Calculated properties

r²SCAN predicts that Mg2Fe3P in R-3m has a field gradient Vzz (P) of -2.80 ×10²¹ V/m² and a field gradient's asymmetry (P) of 0.00.
r²SCAN predicts that CuPd3Ca6 in P21/m has a field gradient Vzz (Cu) of -3.27 ×10²¹ V/m², a field gradient's asymmetry (Cu) of 0.69, a quadrupole coupling size (Cu) of 17.4 MHz and a highest NQR line (Cu) of 9.34 MHz.